DFT results

Compound & Space group & observed & Method & Formation energy [eV/atom] \\
\hline
rutile titania & P4$_{2}$/mnm & formation enthalpy = -944.75 kJ/mol (rutile, 298.15 K, oxygen combustion calorimetry) & vdW-DF-cx & -3.17 \\